Compound, Case, Functional, Remark, Result
clean (101̄0) surface of AlN, "surface Al atom (bonded to 3 N, and to F of the adsorbate; level with the adsorbate-free surface's top heavy atom; Al-N 1.81 to 1.90 Å, Al-adsorbate F 1.82 Å; one of 2 alike) beside intact adsorbed WF6, surface concentration Γ = 1.08 nm⁻²", HSE06 ΔSCF on r²SCAN+rVV10 geometries, "its lab check passed, but had no case like this; partly dissociated, with a bond stretched by over 18%; its calibration, in a metal, may not carry over; at best metastable, as a reacted form is lower", Al 2p3/2 XPS binding energy referred to the vacuum level of the surface before adsorption and calibrated to a single measured peak 78.32 eV
bare a-Al₂O₃, "surface Al atom (bonded to 3 O, and to Cl of the adsorbate; 0.1 Å below the adsorbate-free surface's top heavy atom) beside reacted HCl (split into Cl (on Al) and H (on O)), surface concentration Γ = 0.90 nm⁻²", r²SCAN ΔSCF on r²SCAN+rVV10 geometries, "its lab check passed, but had no case like this; one small patch, and a learned potential made the glass; its calibration, in a metal, may not carry over; other products may be lower", Al 2p3/2 XPS binding energy referred to the vacuum level of the surface before adsorption and calibrated to a single measured peak 79.94 eV
clean (110) surface of NiAl, "surface Al atom (bonded to 6 Ni and 4 Al, and to N of the adsorbate; level with the adsorbate-free surface's top heavy atom) beside intact adsorbed Co(CO)3(NO), surface concentration Γ = 1.08 nm⁻²", r²SCAN ΔSCF on r²SCAN+rVV10 geometries, "its lab check passed, but had no case like this; its calibration, in a metal, may not carry over", "Al 2p3/2 BE (vs. E_F, one-point calibration to experiment) 72.41 eV"
clean (110) surface of RuAl, "Al atom (bonded to 3 N, and to 2 Ru and Al of the surface) of intact adsorbed Al(NMe2)3, surface concentration Γ = 1.00 nm⁻²", RPBE ΔSCF on r²SCAN+rVV10 geometries, "its lab check passed, but had no case like this; its calibration, in a metal, may not carry over", "Al 2p3/2 BE (vs. E_F, one-point calibration to experiment) 73.34 eV"
bare amorphous InGaZnO4, "Al atom (in C2H6Al; bonded to 2 C, and to 2 O of the surface) of reacted AlMe3 (split into C2H6Al (on O and Zn) and CH3 (on In)), coverage 0.86 per nm²", HSE06 ΔSCF on r²SCAN+rVV10 geometries, "its lab check passed, but had no case like this; one small patch, and a learned potential made the glass; its calibration, in a metal, may not carry over; other products may be lower", Al 2p3/2 XPS binding energy referred to the vacuum level of the surface before adsorption and calibrated to a single measured peak 79.35 eV
a-SiO₂ (4.1 OH/nm²), "Al atom (in C2H6Al; bonded to 2 C, and to 2 O of the surface) of reacted AlHMe2 (split into C2H6Al (on O) and H (on Si)), surface concentration Γ = 0.69 nm⁻²", r²SCAN ΔSCF on r²SCAN+rVV10 geometries, "its lab check passed, but had no case like this; one small patch, and a learned potential made the glass; the surface is metastable, as it has a lower form; its calibration, in a metal, may not carry over; other products may be lower", Al 2p3/2 XPS binding energy referred to the vacuum level of the surface before adsorption and calibrated to a single measured peak 79.15 eV
Si(100)-(2×1):F with F–Si–Si–F dimers, "Al atom (in C5H13AlO; bonded to 2 C and O, and to F of the surface) of reacted AlMe2(OiPr) (turned into C5H13AlFO (with F from the slab, on Si)), surface concentration Γ = 0.85 nm⁻²", r²SCAN ΔSCF on r²SCAN+rVV10 geometries, "its lab check passed, but had no case like this; its calibration, in a metal, may not carry over; other products may be lower", Al 2p3/2 XPS binding energy referred to the vacuum level of the surface before adsorption and calibrated to a single measured peak 79.20 eV
bare Ru(0001) surface, "Al atom (in CH3Al; bonded to C, and to 3 Ru of the surface) of reacted AlMe3 (split into CH3Al (on Ru) and 2 × CH3 (on Ru)), surface concentration Γ = 0.99 nm⁻²", RPBE ΔSCF on r²SCAN+rVV10 geometries, "its lab check passed, but had no case like this; its calibration, in a metal, may not carry over; other products may be lower", "Al 2p3/2 BE (vs. E_F, one-point calibration to experiment) 72.24 eV"